DFT results

formula & system & method & remark & result \\
\hline
SiO2 on Si0.75Ge0.25(110) strained to Si & Si dangling bond (backed by three Si, a centre of the Pb family) near the interface, 0.9 Å into the Si0.75Ge0.25 from interface 1, total charge 0, reaction: Si• + HF → Si-F + H & HSE & one path at one site in one model; the released atom ends up bonded, not free; not checked against measurements & forward barrier 1.06 eV; reverse barrier 1.15 eV; reaction energy (final less initial state) -0.09 eV \\
regular network O atom close to the interface in model 2 of amorphous SiO$_2$ on amorphous InGaZnO$_4$ & 6.6 Å into the amorphous InGaZnO4 from interface 1, total charge +1, reaction: O-H → H on another O, sought towards the channel's middle & r²SCAN & one path at one site in one model; not checked against measurements & forward barrier 0.37 eV; reverse barrier 2.15 eV; reaction energy (final less initial state) -1.79 eV \\
threefold-coordinated N with a dangling bond (bonded to two Al and one Ga) near SiO$_2$/Al$_{0.25}$Ga$_{0.75}$N interfaces on polar Al$_{0.25}$Ga$_{0.75}$N faces & 0.8 Å into the Al0.25Ga0.75N from interface 2, the N face, (000-1), of Al0.25Ga0.75N against SiO2, total charge 0, reaction: N• + H2 → N-H + H & r2SCAN+rVV10 & one path at one site in one model; not checked against measurements & forward barrier 0.05 eV; reverse barrier 0.56 eV; reaction energy (final less initial state) -0.51 eV \\
an O vacancy near the interface of amorphous Al2O3 on amorphous InGa3Zn2O8 & 0.4 Å into the amorphous Al2O3 from interface 2, total charge +2, reaction: H in the O vacancy + H on a nearby anion → the vacancy + H2 & r²SCAN & one path at one site in one model; the H2 is bound to the site; an end point may not be fully relaxed; a doubtful saddle; no saddle lies above both ends; more than one step, with one saddle converged; the path dips below its start; the reactants have a lower arrangement; not checked against measurements & forward barrier 0.53 eV \\
an O vacancy near the interface of amorphous Al2O3 on amorphous InGaZn4O7 & 1.4 Å into the amorphous InGaZn4O7 from interface 2, total charge 0, reaction: the O vacancy + H2 → 2 H on its cations & r2SCAN+rVV10 & one path at one site in one model; the reactants have a lower arrangement; not checked against measurements & forward barrier 0.56 eV; reaction energy (final less initial state) -0.64 eV \\
an O vacancy near the interface of amorphous HfO2 on amorphous InGa3Zn2O8 & 0.7 Å into the amorphous InGa3Zn2O8 from interface 2, total charge +1, reaction: H in the O vacancy → the vacancy + H on a nearby anion & HSE & one path at one site in one model; may include a change elsewhere in the stack; not checked against measurements & forward barrier 1.15 eV \\
threefold-coordinated N with a dangling bond (bonded to two Si and one Al) near Si$_3$N$_4$/Al$_{0.25}$Ga$_{0.75}$N interfaces on polar Al$_{0.25}$Ga$_{0.75}$N faces & 1.2 Å into the amorphous Si3N4 from interface 1, the metal face, (0001), of Al0.25Ga0.75N against Si3N4, total charge 0, reaction: N• + H2 → N-H + H & LC-ωPBE & one path at one site in one model; the released atom ends up bonded, not free; an end point may not be fully relaxed; the start is hardly a minimum; more than one step, with one saddle converged; no saddle lies above both ends; not checked against measurements & forward barrier 0.00 eV \\
a regular Hf-O bond near the interface of amorphous HfO2 on amorphous In3GaZn2O8 & 0.8 Å into the amorphous HfO2 from interface 1, total charge 0, reaction: Hf-O + H2 → Hf-H + H-O & r2SCAN+rVV10 & one path at one site in one model; not checked against measurements & forward barrier 0.54 eV; reverse barrier 0.44 eV; reaction energy (final less initial state) 0.10 eV \\
threefold-coordinated N with a dangling bond (bonded to two Si and one Ga) near Si$_3$N$_4$/GaN interfaces on polar GaN faces & 1.5 Å into the amorphous Si3N4 from interface 1, the Ga face, (0001), of GaN against Si3N4, total charge 0, reaction: N-H → bare N + H on a nearby anion & HISS & one path at one site in one model; not checked against measurements & forward barrier 0.49 eV; reverse barrier 0.38 eV; reaction energy (final less initial state) 0.12 eV \\
a regular In-O bond near the interface of amorphous HfO2 on amorphous In2O3 & 1.1 Å into the amorphous In2O3 from interface 2, total charge 0, reaction: In-O + H2 → In-H + H-O & RPBE & one path at one site in one model; an end point may not be fully relaxed; not checked against measurements & forward barrier 0.33 eV; reverse barrier 0.56 eV; reaction energy (final less initial state) -0.23 eV \\
near-interface oxygen vacancy in a-Al$_2$O$_3$/a-In$_3$GaZn$_2$O$_8$ & 2.4 Å into the amorphous In3GaZn2O8 from interface 2, total charge 0, reaction: the O vacancy + H2 → 2 H on its cations & HISS & one path at one site in one model; not checked against measurements & forward barrier 1.68 eV; reverse barrier 1.49 eV; reaction energy (final less initial state) 0.19 eV \\
trivalent carbon defect bonded to three silicon atoms near the interface of SiO$_2$ on the polar faces of 4H-SiC & 0.8 Å into the 4H-SiC from interface 2, the C face, (000-1), of 4H-SiC against SiO2, total charge 0, reaction: C• + H2 → C-H + H & r²SCAN & one path at one site in one model; the same calculation in HSE06 missed its lab check & forward barrier 0.05 eV \\
regular homopolar Si-Si bond near the Si$_4$O$_5$N$_2$/Si(001) interface & 1.0 Å into the Si from interface 1, total charge 0, reaction: Si-Si + HF → Si-F + H-Si & HSE & one path at one site in one model; not checked against measurements & forward barrier 1.50 eV; reverse barrier 1.94 eV; reaction energy (final less initial state) -0.44 eV \\
near-interface oxygen vacancy in a-HfO$_2$/a-InGaZnO$_4$ & 2.6 Å into the amorphous InGaZnO4 from interface 2, total charge 0, reaction: the O vacancy + H2 → 2 H on its cations & r²SCAN & one path at one site in one model; not checked against measurements & forward barrier 0.51 eV; reverse barrier 1.07 eV; reaction energy (final less initial state) -0.57 eV \\
O vacancy near the interface of the (001) face of monoclinic HfO$_2$ on amorphous SiO$_2$ & 6.0 Å into the amorphous SiO2 from interface 1, total charge 0, reaction: Si-Si + H2O → Si-OH + H-Si & r²SCAN & one path at one site in one model; may include a change elsewhere in the stack; not checked against measurements & forward barrier 1.81 eV; reverse barrier 2.48 eV; reaction energy (final less initial state) -0.66 eV \\
silicon dangling bond back-bonded to three oxygen atoms near the interface of SiO$_2$ with Si(111) & 4.8 Å into the amorphous SiO2 from interface 2, total charge 0, reaction: Si• + H2 → Si-H + H & HSE & one path at one site in one model; this method missed its lab check & forward barrier 0.36 eV; reverse barrier 0.23 eV; reaction energy (final less initial state) 0.13 eV \\
V_O near the interface of amorphous HfO$_2$ deposited on monolayer MoS$_2$ & 1.1 Å into the amorphous HfO2 from interface 1, total charge +2, reaction: H in the O vacancy + H on a nearby anion → the vacancy + H2 & r2SCAN+rVV10 & one path at one site in one model; may include a change elsewhere in the stack; the reactants have a lower arrangement; not checked against measurements & forward barrier 1.08 eV; reaction energy (final less initial state) -0.04 eV \\
Si dangling bond back-bonded to three Si atoms near the Si$_2$N$_2$O/Si(001) interface & 1.0 Å into the Si from interface 2, total charge 0, reaction: Si-H → bare Si + H on a nearby anion & RPBE & one path at one site in one model; the same calculation in HSE06 missed its lab check & forward barrier 2.47 eV; reverse barrier 1.31 eV; reaction energy (final less initial state) 1.16 eV \\
a regular O atom near the interface of amorphous Al2O3 on ZnO(11-20) & 0.5 Å into the amorphous Al2O3 from interface 1, total charge +1, reaction: O-H → H on another O, sought towards the channel's middle & r²SCAN & one path at one site in one model; not checked against measurements & forward barrier 0.42 eV; reverse barrier 0.06 eV; reaction energy (final less initial state) 0.36 eV \\
a Ga dangling bond (backed by three N) near the interface of SiO2 on the polar faces of GaN & 0.7 Å into the GaN from interface 1, the Ga face, (0001), of GaN against SiO2, total charge 0, reaction: Ga-H + HF → Ga-F + H2 & r2SCAN+rVV10 & one path at one site in one model; the H2 is bound to the site; an end point may not be fully relaxed; more than one step, with one saddle converged; not checked against measurements & forward barrier 0.29 eV \\
V_O near the a-Al$_2$O$_3$/bixbyite-In$_2$O$_3$(001) interface & 1.9 Å into the amorphous Al2O3 from interface 1, total charge +1, reaction: H in the O vacancy → the vacancy + H on a nearby anion & HISS & one path at one site in one model; not checked against measurements & forward barrier 2.36 eV; reverse barrier 0.38 eV; reaction energy (final less initial state) 1.99 eV \\
As_2O≡Ga• near Al$_2$O$_3$ on cation-terminated In$_{0.5}$Ga$_{0.5}$As(001) & 0.5 Å into the In0.5Ga0.5As from interface 2, the lower cation-terminated (001) face of In0.5Ga0.5As against Al2O3, total charge 0, reaction: Ga-H → bare Ga + H in a nearby bond & HISS & one path at one site in one model; the bonds that change differ from those named; not checked against measurements & forward barrier 1.39 eV \\
an O vacancy near the interface of amorphous HfO2 on amorphous InGaZn4O7 & 6.6 Å into the amorphous InGaZn4O7 from interface 2, total charge 0, reaction: the O vacancy + H2 → 2 H on its cations & HSE & one path at one site in one model; not checked against measurements & forward barrier 0.85 eV; reverse barrier 1.41 eV; reaction energy (final less initial state) -0.56 eV \\
Si DB with three Si nearest neighbours near the interface of Si(001)/SiO$_2$/HfO$_2$ & 0.6 Å into the Si from interface 4, the lower (001) face of Si against SiO2, total charge 0, reaction: Si• + NH3 → Si-NH2 + H & HISS & one path at one site in one model; the bonds that change differ from those named; the released atom ends up bonded, not free; not checked against measurements & forward barrier 1.57 eV \\
unsaturated Si bond (backing atoms Ge, Ge, O) in the vicinity of the boundary between HfO$_2$/SiO$_2$ and Si$_{0.75}$Ge$_{0.25}$(001) constrained to the Si in-plane lattice parameter & 0.4 Å into the Si0.75Ge0.25 from interface 4, the lower (001) face of Si0.75Ge0.25 against SiO2, total charge 0, reaction: Si• + H2O → Si-OH + H & r2SCAN+rVV10 & one path at one site in one model; the released atom ends up bonded, not free; not checked against measurements & forward barrier 1.78 eV \\
an N dangling bond (backed by two Si) near the interface of Si3N4 on Si(001) & 1.6 Å into the amorphous Si3N4 from interface 1, total charge 0, reaction: N-H → bare N + H on a nearby anion & HSE & one path at one site in one model; not checked against measurements & forward barrier 1.45 eV; reverse barrier 0.32 eV; reaction energy (final less initial state) 1.13 eV \\
Ge dangling bond back-bonded to three Ge atoms near the HfO$_2$/Ge(001) interface & 0.7 Å into the Ge from interface 2, the lower (001) face of Ge against HfO2, total charge 0, reaction: Ge• + H2 → Ge-H + H & r²SCAN & one path at one site in one model; the released atom ends up bonded, not free; an end point may not be fully relaxed; more than one step, with one saddle converged; not checked against measurements & forward barrier 0.88 eV \\
Ge dangling bond back-bonded to three Ge atoms near the GeO$_2$/Ge(001) interface & 1.5 Å into the Ge from interface 2, total charge +1, reaction: Ge-H → bare Ge + H in a nearby bond & HISS & one path at one site in one model; a carrier stays in the bands, so the reacting atoms have another charge; not checked against measurements & forward barrier 2.31 eV; reverse barrier 0.72 eV; reaction energy (final less initial state) 1.59 eV \\
near-interface Ge dangling bond (back bonds: 2 Ge, 1 O) in SiO$_2$ on Ge(001) & 0.6 Å into the Ge from interface 1, total charge 0, reaction: Ge-H → bare Ge + H in a nearby bond & HSE & one path at one site in one model; not checked against measurements & forward barrier 1.94 eV; reverse barrier 0.63 eV; reaction energy (final less initial state) 1.31 eV \\